Compound & Symmetry & Functional & N(E) within ~0.4 eV of E$_F$ [states/eV per atom] \\
\hline
Ti$_5$Pt & P2/m & r2SCAN-L & 1.312 \\